optB88-vdW//rev-vdW-DF2 run on the reaction (CH3)3CNH2* → CH3C(CH2)(CH3)NH2* + H* on Mo(110) precovered with 3.6 PF3 per nm², 1.12 nm² cell (remark: the same calculation in rev-vdW-DF2 missed its lab check on clean surfaces' barriers; any barrier to entering the layer is left out) finished: transition-state energy relative to the gas-phase reactant = -1.19 eV
RPBE//rev-vdW-DF2 run on reaction Ru(tmm)(CO)3* → Ru(tmm)(CO)2* + CO* on Ru(0001) precovered with 10.1 O per nm², 1.59 nm² cell, tmm: trimethylenemethane finished: transition-state energy relative to the gas-phase reactant = 1.45 eV